Calculated properties

At the HSEsol level, a neutral Sc vacancy in ScHf4N4 [I4/m] (36-atom cell) shows a density of electronic states g(E) within roughly 0.4 eV on either side of the Fermi level of 0.255 states/eV per atom.
According to DFT-r2SCAN, Au substituting for Cu in Zr5CuSb3 [P63/mcm] (1 in 4) has a cell parameter a of 8.641 Å, a lattice parameter c of 5.837 Å, an average bond length at the dopant site (8 nearest neighbors) of 2.814 Å and a ΔV/V (per-atom volumes) of 0.940 %.
At the SOGGA level, ordered Mg0.5Hg0.25Zn0.25S [#121] shows a Voigt–Reuss–Hill shear modulus of 19.82 GPa, a Young's modulus (Voigt–Reuss–Hill average) of 53.93 GPa, an elastic constant C11 of 81.03 GPa, an elastic constant C12 of 58.68 GPa, an elastic constant C13 of 56.25 GPa and an elastic constant C33 of 76.64 GPa.
At the PBEsol+DMFT level, Na2NiO4Pb [#10] shows a largest long-lived d-shell local moment in the paramagnetic state of 1.889 μB and a highest instantaneous on-site magnetic moment of the d electrons of 1.921 μB.
According to DFT-HSE06, a neutral V_Cu center (5-fold site) in Cu2La2P3 [#2] (28-atom cell, chemical potentials of the pure elements) (remark: doubtful: it includes the strain energy of another functional's geometry) has a defect formation energy of 1.62 eV.
According to SOGGA, a neutral V_Sb center in ordered CsLi2As0.5Sb0.5 [#25] (simulation box of 32 atoms) (remark: doubtful: the moment doesn't fit the electron count, so bands are partly filled on this k-mesh) has a cell spin magnetic moment of 0.519 μB and a max. atomic spin moment m_s of 0.007 μB.
According to DFT-PBEsol, a N_O center (site 2 of 3) in CsO8P2Ta [#12] (substituted fraction x = 1/24) has a substitutional energy of 5.55 eV.
At the PET-OMat-S (machine-learned potential) level, a neutral V_Pd center in GePdPt [#186] (36-atom cell, chemical potentials of the pure elements) shows a defect formation energy of 0.90 eV.
At the DFT-HSE06 level, a N_O center (site 5 of 8) in ordered Mg0.125Cd0.125Zn0.75O [#6] (substituted fraction x = 1/16) shows a substitutional energy of 5.69 eV.
At the DFT (LDA) level, Ag4SbAs3Se4 [Pm] shows a density of electronic states g(E) within roughly 0.4 eV on either side of the Fermi level of 0.131 states/eV per atom.
According to DFT-PBEsol, the (100) surface of NaMn3O6 [C2/m] (9.4 Å film) has a theoretical bandgap energy of 0.00 eV.
According to r2SCAN+SOC, Al5IrTi [#123] has a density of electronic states g(E) within roughly 0.4 eV on either side of the Fermi level of 0.396 states/eV per atom.
According to DFT-HSE06, CuNbRu2Ta2(1 1 0) surface [#99] (d_slab = 4.3 Å) has a work function of 4.47 eV.
At the DFT-HSE06 level, a neutral V_Ag center (site 3 of 4) in Ag9Al2Sn [#123] (simulation box of 24 atoms) shows a density of electronic states g(E) within roughly 0.4 eV on either side of the Fermi level of 0.279 states/eV per atom.
According to DFT-r2SCAN, AsIn3S3(0 1 0) surface [#8] (d_slab = 6.1 Å) has a surface energy per unit area of 0.49 J/m².
According to SevenNet-l3i5 (machine-learned potential), Sc3Zr2Co2 [C2/m] has a volume of 19.7 Å³/atom.
According to r2SCAN+SOC, Co2Si4Zr3 [#12] has a density of electronic states g(E) within roughly 0.4 eV on either side of the Fermi level of 0.567 states/eV per atom.
At the DFT-r2SCAN level, Al2PtSr(11-20) surface [#166] (d_slab = 10.8 Å) (remark: doubtful) shows a density of electronic states g(E) within roughly 0.2 eV on either side of the Fermi level of 0.625 states/eV per atom.
According to DFT-PBEsol, a neutral V_Au center (next to 2 Au and 10 Cu) in Au5Cu7 [#12] (supercell of 36 atoms, under gold-rich conditions) has a defect formation energy of 1.48 eV.
At the r2SCAN+rVV10 level, an I_Te center in Ag2CdSnTe4 [#121] (substituted fraction x = 1/16) (remark: doubtful) shows a substitutional energy of -0.18 eV.
At the r2SCAN+D4 level, Ga substituting for Si in Zn2SiO5 [Imm2] (1 in 4) shows a cell spin magnetic moment of 1 μB and a max. atomic spin moment m_s of 0.191 μB.
According to DFT-PBEsol, Fe4GaV2W [#47] has a magnetic moment per atom of 0.29 μ_B/atom.
According to DFT-r2SCAN, Mn substituting for In (site 2 of 2) in InSb-IV [Cmcm] (1 in 12) has an electron spin polarization in an energy window around E_F of 1.04 %, a cell spin magnetic moment of 4.705 μB and a max. atomic spin moment m_s of 4.549 μB.
At the r2SCAN+rVV10 level, a neutral V_Al center (site 2 of 4) in Al4CoTi [#38] (simulation box of 36 atoms) shows a density of electronic states g(E) within roughly 0.4 eV on either side of the Fermi level of 0.553 states/eV per atom.
According to HSE12s, 1T-titanium diselenide [#164] (remark: doubtful: the average over energy may be far from the value at the Fermi level itself, and can even change the other way) has a density of electronic states g(E) within roughly 0.4 eV on either side of the Fermi level of 0.130 states/eV per atom.
According to DFT-r2SCAN, Cu3Au-type Pt3V(3 1 1) surface (d_slab = 3.5 Å) (remark: doubtful) has a work function of 4.93 eV.
At the DFT-PBEsol level, NbRu5Ti4(1 1 0) surface [#123] (d_slab = 4.3 Å) shows a density of electronic states g(E) within roughly 0.2 eV on either side of the Fermi level of 0.699 states/eV per atom.
According to r2SCAN+D3(BJ)-ATM, a C_N center (site 1 of 3) in N6VW5 [#187] (substituted fraction x = 1/24) has a density of electronic states g(E) within roughly 0.4 eV on either side of the Fermi level of 0.465 states/eV per atom.
At the DFT-HSE06 level, a Pd_Pt center (site 3 of 4) in BiPt9Sc2 [#123] (substituted fraction x = 1/18) shows a density of electronic states g(E) within roughly 0.4 eV on either side of the Fermi level of 0.388 states/eV per atom.
At the N12-SX level, ordered Cd0.25Zn0.75S0.75Se0.25(0 1 0) surface [#8] (d_slab = 9.8 Å) shows a theoretical minimum direct band gap of 3.313 eV.
At the DFT-r2SCAN level, a neutral Kr_i center in Mg3Si2 [#127] (simulation box of 40 atoms) shows a density of electronic states g(E) within roughly 0.4 eV on either side of the Fermi level of 0.266 states/eV per atom.
According to SOGGA, AgAl6NiPt2(11-20) surface [#156] (d_slab = 8.4 Å) (remark: doubtful: it includes the strain energy of another functional's geometry) has a surface energy per unit area of 1.60 J/m².